r2SCAN+rVV10 gives Ge15As8Te4 (Pm-3n) a shear modulus of 48 GPa and a Young's modulus of 119 GPa.
r²SCAN predicts that Cu₂SeSiTe₂ (Cmc2₁, no. 36) has a density of 5.62 g/cm³, an energy above competing phases of 64 meV/atom and a cohesive energy of 3.41 eV/atom.
G0W0 with spin-orbit coupling gives Bi2TiTeO8 (P-1) a calculated band gap of 3.48 eV.
PBEsol predicts that AlBiTa₆ (P4mm, no. 99) has a volume of 19.2 Å³/atom.
r²SCAN gives Cu₂In₃ (P3̄m1, no. 164) a formation energy of 0.01 eV/atom.
r2SCAN+U+rVV10 gives CsCu₅O₃ (R3̄m, no. 166) a density of 4.43 g/cm³ and an energy above competing phases of 91 meV/atom.
r2SCAN+U predicts that Cu6HfO8 (Fm-3m) has a volume of 12.9 Å³/atom.
r²SCAN gives O₁₀SnTi₄ (P1̄, no. 2) a magnetic moment of 0.00 μB/atom.
r²SCAN predicts that the (101̄) face of Na₃O₄Sb (P2/c, no. 13) has a surface energy of 0.67 J/m2.
r²SCAN predicts that the (100) face of Mg₂O₈RhTaTi (C2, no. 5) has a surface energy of 0.92 J/m2.
PBEsol predicts that IrO₆Ti₂ (P4₂/mnm, no. 136) has a largest atomic moment of 0.14 μB, a magnetisation of 0.04 T and a size of the spin polarisation at Fermi level of 3 %.
rev-vdW-DF2 gives Se₃Ti (Pcca, no. 54) a barrier to sliding of 0.37 meV/Å² and a barrier to sliding, at the harder gap if there are two of 0.37 meV/Å².
r²SCAN predicts that Y3Pt8Ga3 (Pm-3m) has a magnetic moment of 0.00 μB/atom.
r²SCAN gives Na₂O₃Zn₂ (P4₃2₁2, no. 96) a voltage for the loosest Na atom of 3.48 V, a volume that the loosest Na atom takes up of 1.1 Å³, a binding energy of the loosest Na atom of 3.48 eV, a change of the cell's net moment with one Na atom removed of 0.94 μB and a voltage at which the first Na leaves of 3.48 V.
r2SCAN+U predicts that As₁₆Ba₇CuFe₈O₄₄ (Pm, no. 6) has a Young's modulus of 83 GPa.
r²SCAN gives OTi (R3̄, no. 148) a formation energy of -2.72 eV/atom. Experimentally, OTi (cubic, Fm-3m) has a formation enthalpy of -519.7 kJ/mol (298 K).
r²SCAN gives the (100) face of AsHfIr (Pnma, no. 62) a work function of 3.69 eV.
r2SCAN, harmonic predicts that V3GaC (Cmcm) has a lowest optical phonon at Γ (negative if imaginary) by r2SCAN of 133 cm⁻¹, a highest phonon at Γ without the LO shift by r2SCAN of 699 cm⁻¹, a lowest phonon among the waves that double the cell (negative if imaginary) by r2SCAN of 62 cm⁻¹, a most imaginary phonon (negative, or 0 if there is none) by r2SCAN of 0 cm⁻¹, a top of the phonon spectrum by r2SCAN of 699 cm⁻¹ and a mean phonon frequency by r2SCAN of 317 cm⁻¹.
r2SCAN+rVV10 predicts that Ge31ReTe8Se24 (R3m) has a bulk modulus of 37 GPa.
PBE0 gives B₄Ba₂O₁₁Sc₂ (P1̄, no. 2) a calculated band gap of 7.01 eV.
r2SCAN+rVV10 predicts that Bi₆Cl₅CuS₁₉Zr₆ (P2₁/m, no. 11) has a density of 4.93 g/cm³, an energy above competing phases of 48 meV/atom and a cohesive energy of 4.46 eV/atom.
r²SCAN gives Rb2Bi2Si3O12 (P213) a volume of 14.4 Å³/atom.
r2SCAN+rVV10 predicts that GaSe (C2/m, no. 12) has a magnetic moment of 0.00 μB/atom.
r²SCAN predicts that the (100) surface of Lu2Mg2Ga2HfGeO12 (Ibca) has a surface energy of 1.48 J/m2.
r²SCAN predicts that Cr2Zr2SnO12 (Pbcn) has a volume of 17.4 Å³/atom.
r2SCAN+rVV10 gives Cs3Gd2I9 (P63/mmc) a formation energy of -1.71 eV/atom.
r²SCAN gives Ti6Al2N (I4/mmm) a formation energy of -0.69 eV/atom.
r²SCAN gives FePd (R3̄m, no. 166) a formation energy of -0.06 eV/atom.
G0W0@r2SCAN, before the exciton predicts that CEr₂N₂O₂ (P3̄m1, no. 164) (remark: 4f levels left out) has a calculated band gap by G0W0, before the exciton of 6.01 eV.
HSE06 predicts that ordered CdTe₀.₇₅Se₀.₂₅ (I4̄2m, no. 121) has a calculated band gap of 1.43 eV.
r²SCAN gives a neutral O vacancy in ZrTeO5 (C2/c) a change of the net moment by a vacancy of 0.00 μB.
r2SCAN+rVV10 predicts that the (310) face of K₅OTl₃ (Immm, no. 71) has a surface energy of 0.34 J/m2.